At the r²SCAN+rVV10 level, MgZnTe<sub>2</sub> (P3m1) shows a Pugh's ratio B/G of 2.60, a compressional wave velocity of 3.78 km/s, a transverse wave speed c<sub>T</sub> of 1.90 km/s, a mean acoustic wave velocity of 2.13 km/s, a Debye characteristic temperature of 203 K and a minimum lattice thermal conductivity of 0.43 W/m-K.